With r²SCAN, we obtain for orthorhombic NiMg2Pr [Cmcm] a formation energy of -0.19 eV per atom. Calculations on orthorhombic CrIn2S4 [Imma] with r²SCAN yield a formation energy of -0.80 eV per atom. Calculations on tetragonal Zn3MgTe4 [I-42m] with r2SCAN+rVV10 yield a formation energy of -0.64 eV per atom. With r2SCAN+rVV10, we obtain for thiospinel Cr2MgS4 a formation energy of -1.25 eV per atom. Calculations on BeGeAsP [Cc] with r2SCAN+rVV10 yield a formation energy of -0.29 eV per atom. Calculations on orthorhombic GaFeO3 with r²SCAN yield a formation energy of -1.87 eV per atom. With r²SCAN, we obtain for tetragonal ZnNi12Fe3 [P4/mmm] a formation energy of -0.13 eV per atom. With r2SCAN+U, we obtain for triclinic Gd2NiS2O14Te2 [P-1] a formation energy of -2.12 eV per atom. Calculations on triclinic V8SrO20 [P1] with r2SCAN+U yield a formation energy of -2.44 eV per atom. Experimentally, BaI2 (Pnma) has a formation enthalpy of -605 kJ/mol (298 K). With r²SCAN, we obtain for BaI2 [Fm-3m] a formation energy of -2.08 eV per atom. Calculations on Ag2HgSiSeS3 [Cm] with HSE yield a formation energy of -0.41 eV per atom. With r²SCAN, we obtain for LaNiCd [Cmcm] a formation energy of -0.33 eV per atom.